First-principles data

Ta₂InSnS₄ [P-6m2], uniaxial strain ε = -0.75% along [0001] by DFT-PBEsol → average volume per atom 20.3 Å^3/atom
Na₂Pd₃Se₄ [Fddd] by PET-OMAD-S (machine-learned potential) → average volume per atom 22.1 Å^3/atom